Cs2TeS4 in C2/m / r²SCAN+rVV10 / mean Cs Bader volume: 37.0 Å^3 / mean Te Bader volume: 34.4 Å^3 / mean S Bader volume: 29.0 Å^3
SrMg2MoN4 in Pmn21 / DFT-HSE06 / theoretical band gap E$_{g}$: 3.97 eV
Fr$_{6}$PoO$_{6}$ in R$\bar{3}$ / r²SCAN+rVV10 / O quadrupolar coupling magnitude: 7.79 MHz / highest NQR transition frequency for O: 2.34 MHz
Zr$_{2}$Ni$_{6}$Zn in P$\bar{3}$m1 / DFT-r2SCAN / width of the photon-energy range with hyperbolic dispersion: 0.00 eV / mean imaginary part of the interband dielectric function from 800 to 2500 nm: 46